Within DFT-r2SCAN, NiP (nickel monophosphide) (Cmcm) is found to have a shear modulus of 63 GPa and a Young's modulus of 164 GPa. Within DFT-r2SCAN, Pa3Si5Se2 (I4/mmm) is found to have a shear modulus of 61 GPa and a Young's modulus of 155 GPa. Within DFT-r2SCAN, Na2NiGa6Al20O41 (C2/m) is found to have a shear modulus of 93 GPa and a Young's modulus of 236 GPa. Within DFT-r2SCAN, K8Zn11GeS16 (C2) is found to have a shear modulus of 12 GPa and a Young's modulus of 31 GPa. La3AsTe3 (Pnma) was studied in r2SCAN+rVV10, where its shear modulus equals 25 GPa and its Young's modulus equals 64 GPa. Within DFT-r2SCAN, KIrS2 (P-3m1) is found to have a shear modulus of 44 GPa and a Young's modulus of 111 GPa. CuInSi2As4 (I-4) was studied in r2SCAN+rVV10, where its shear modulus equals 44 GPa and its Young's modulus equals 111 GPa. Within r2SCAN+rVV10, SnV2I6 (R3m) is found to have a shear modulus of 10 GPa and a Young's modulus of 26 GPa. MgNi8Zn11Ge4 (P1) was studied in r2SCAN+rVV10, where its shear modulus equals 51 GPa and its Young's modulus equals 136 GPa. MgGaAlO4 (P4122) was studied in DFT-r2SCAN, where its shear modulus equals 117 GPa and its Young's modulus equals 294 GPa. Rb3Sc8S12 (C2/m) was studied in DFT-r2SCAN, where its shear modulus equals 43 GPa and its Young's modulus equals 106 GPa. Within DFT-r2SCAN, Nb2WSi2 (P4/mbm) is found to have a shear modulus of 134 GPa and a Young's modulus of 336 GPa.